Simulation summary

Within transition-state theory on r2SCAN+rVV10, the reaction Al-O + NH3 → Al-NH2 + H-O of one molecule with one Al-O bond in amorphous Al2SiO5 (at one 1.72 Å bond picked for a low transition state and for a low product, with the attacked Al bonded to 4 O, and the leaving O to 2 Al at an angle of 169° to the bond) (remark: not checked against measurements; a learned potential made the glass; other bonds change too; the search is unsure in glasses with a metal; the attacked bond doesn't fully break; no tunnelling or back reaction) is found to have a log10 of the rate in s⁻¹, normalized per bond, at the equilibrium gas loading for 1 bar and 400 °C of 2.7 and a log10 of the rate in s⁻¹, normalized per bond, at the equilibrium gas loading for 1 bar and 900 °C of 6.0.
Within transition-state theory on r2SCAN+rVV10, the reaction Si-O + HF → Si-F + H-O of one molecule with one Si-O bond in amorphous Y2Si2O7 (at one 1.64 Å bond picked as typical, with the attacked Si bonded to 4 O, and the leaving O to 2 Si at an angle of 134° to the bond) (remark: not checked against measurements; a learned potential made the glass; other bonds change too; the search is unsure in glasses with a metal; rough, as the saddle's unstable mode wasn't resolved; leaves out any barrier to the bond's final parting; no tunnelling or back reaction) is found to have a log10 of the rate in s⁻¹, normalized per bond, at the equilibrium gas loading for 1 bar and 400 °C of -2.8 and a log10 of the rate in s⁻¹, normalized per bond, at the equilibrium gas loading for 1 bar and 900 °C of 0.7.
The reaction Ga-O + H2O → Ga-OH + H-O of one molecule with one Ga-O bond in non-crystalline InGaZnO4 (one typical bond, r(Ga–O) = 1.84 Å, CN(attacked Ga) = 4 O, CN(leaving O) = 2 Ga + 1 Zn, θ at O = 118°, 122° relative to the bond) was studied in transition-state theory on r2SCAN+rVV10 (remark: not checked against measurements; a learned potential made the glass; other bonds change too; may be several orders of magnitude too high; the search is unsure in glasses with a metal; the attacked bond doesn't fully break; includes a lasting rearrangement of the glass; no tunnelling or back reaction), where its log10 of the rate in s⁻¹, normalized per bond, at the equilibrium gas loading for 1 bar and 25 °C equals -17.3.
Within transition-state theory on r2SCAN+rVV10, the reaction Si-H + HCl → Si-Cl + H2 of one molecule with one Si-H bond in silicon (amorphous, hydrogenated, 10 at.% H, cell formula H12Si108) (at one typical 1.49 Å bond, attacked Si bonded to 2 H and 2 Si, leaving H bonded to 1 Si) (remark: not checked against measurements; a learned potential made the glass; some cells of the glass have a lower form; may be several orders of magnitude too high; no tunnelling or back reaction) is found to have a log10 of the rate in s⁻¹, normalized per bond, at the equilibrium gas loading for 1 bar and 25 °C of -21.5.
The reaction Si-O + H2O → Si-OH + H-O of one molecule with one Si-O bond in non-crystalline TiSi2O6 (one bond chosen as representative, 1.61 Å long, coordination 4 O at the attacked Si and 2 Si at the leaving O, angle at that O 134°) was studied in transition-state theory on r2SCAN+rVV10 (remark: not checked against measurements; a learned potential made the glass; other bonds change too; the search is unsure in glasses with a metal; rough, as the saddle's unstable mode wasn't resolved; the attacked bond doesn't fully break; counted from a lower form of the glass; no tunnelling or back reaction), where its log10 of the rate in s⁻¹, normalized per bond, at the equilibrium gas loading for 1 bar and 400 °C equals -5.3 and its log10 of the rate in s⁻¹, normalized per bond, at the equilibrium gas loading for 1 bar and 900 °C equals -1.0.